First-principles data

Q: What does r2SCAN+rVV10 give for a Te substitutional on Sn (3-fold site) in Sn<sub>3</sub>O<sub>4</sub> in P2<sub>1</sub>/c, #14 (1/12 substitution)?
A: The substitution energy is 3.04 eV.

Q: What does DFT-PBEsol give for a (11-20) slab of La<sub>2</sub>YO<sub>3</sub> in P-3m1, #164 (10.5 Å thick)?
A: The work function is 2.84 eV.

In the lab, LuB12 (phase not stated) shows a work function of 4.3 eV (compact sample, effective value at 1900 K, thermionic emission).
Task: estimate the DFT-r2SCAN result for the (001) surface of LuB12 in Fm-3m (11.1 Å film).
Answer: work function 5.46 eV

Q: What does DFT-HSE06 give for the point defect Zn_{Ag} (site 1 of 2) in Ag₂BeSe₄Si in I4̄ (1/10 substitution) (remark: doubtful: it includes the strain energy of another functional's geometry)?
A: The substitution energy is 1.19 eV.

Task: estimate the DFT-r2SCAN result for a (1 0 0) slab of SrAg<sub>4</sub> in I4/mmm, #139 (4.3 Å thick).
Answer: mean distance to the nearest neighbour 2.866 Å, distance between the film's outermost nuclei 2.809 Å and shortest distance between two atoms 2.741 Å

Task: estimate the DFT-PBEsol result for a (0 0 1) slab of Zn<sub>2</sub>ZrF<sub>8</sub> in C2/m, #12 (12.8 Å thick).
Answer: ionization energy 8.31 eV

Task: estimate the DFT-HSE06 result for NiPt<sub>3</sub>O<sub>8</sub> in P-3m1, #164 (remark: doubtful: it includes the strain energy of another functional's geometry).
Answer: formation energy -0.48 eV/atom

Task: estimate the DFT-PBEsol result for the neutral He interstitial in LiSrCuF<sub>6</sub> in P312, #149 (supercell of 27 atoms).
Answer: net spin moment of the cell 6 μB and largest spin moment on one atom 1.131 μB

Q: What does DFT-PBEsol give for a Pb substitutional on vanadium (site 2 of 2) in Ta<sub>2</sub>Nb<sub>2</sub>V<sub>3</sub>C<sub>7</sub> in R-3m, #166 (Pb doping level: 11.1%)?
A: The density of states within about 0.4 eV of the Fermi level is 0.436 states/eV per atom.

Task: estimate the TM result for Ta substituting for Hf (site 2 of 2) in a sheet of Hf3Ti2Se10 (1 in 6).
Answer: work function 5.12 eV

Task: estimate the DFT-PBEsol result for a neutral native Sr interstitial in SrPtAl<sub>6</sub> in P4/mmm, #123 (supercell of 32 atoms).
Answer: density of states within about 0.4 eV of the Fermi level 0.284 states/eV per atom

Task: estimate the TPSS result for Ba8Mg in I4/mmm.
Answer: density of states within about 0.4 eV of the Fermi level 1.510 states/eV per atom

Task: estimate the vdW-DF2 result for Ba3AlO5 in I4/mcm.
Answer: density of states within about 0.4 eV of the Fermi level 0.921 states/eV per atom

Q: What does optPBE-vdW give for a Li substitutional on S (site 3 of 3) in TiS<sub>3</sub> in P2<sub>1</sub>/m, #11 (1/24 substitution) (remark: doubtful)?
A: The net spin moment of the cell is 0.006 μB and the largest spin moment on one atom is 0.002 μB.

Q: What does DFT-HSE06 give for a (010) slab of TaRu (~10 Å thick, outermost Ru replaced by Ni)?
A: The density of states within about 0.2 eV of the Fermi level is 0.886 states/eV per atom.

Task: estimate the DFT-HSE06 result for a (1 1 0) slab of KSrBr<sub>3</sub> in Cmcm, #63 (12.6 Å thick).
Answer: calculated band gap 5.03 eV